DFT results

r2SCAN meta-GGA gives orthorhombic Sc1 Sn5 (space group Cmmm, #65) a ρ × λ (worst axis) of 12.3 ×10⁻¹⁶ Ω m².
r2SCAN meta-GGA gives BaAg2Ga6 (space group Immm) a Ba 5d PDOS at E_F (states/eV/Ba atom) of 0.23, an Ag 4d PDOS at E_F (states/eV/Ag atom) of 0.080, a Ga 4s PDOS at E_F (states/eV/Ga atom) of 0.028 and a Ga 4p PDOS at E_F (states/eV/Ga atom) of 0.35.